First-principles data

- AlTe (space group Fm-3m): PBEsol+D3(BJ) (remark: doubtful: it includes the strain energy of another functional's geometry) relative total energy (R3m phase taken as zero) 6.04 meV atom⁻¹